First-principles data

Calculations on hexagonal ILu4Ni3Si3 [No. 187] with DFT (r2SCAN) yield a crystallographic density Dx of 8.44 g/cm3, an E_compound − E_competing phases of 26 meV/atom, a cohesive energy Ec of 5.12 eV per atom and a DOS at the Fermi level of 0.54 per eV per atom.

With DFT (r2SCAN), we obtain for a neutral O vacancy defect in monoclinic bismuth scandate (BiScO3) [No. 15] a change in total cell magnetization due to one vacancy of 0.00 μB.